Simulation summary

Compound, Space group, Case, Theory, Remark, Calculated energy gap [eV]
NiPO4, I41/a, at 6 GPa, HISS, doubtful, 2.37